formula & space group & case & functional & frequency of the lowest Γ-point optical mode (negative values denote imaginary frequencies) [cm⁻¹] \\
\hline
Hf₈Rh₂AgAu & I4/mmm & -3% biaxial (110) strain at constant perpendicular cell length & PET-MAD-S 1.6 (machine-learned potential) & 55.45 \\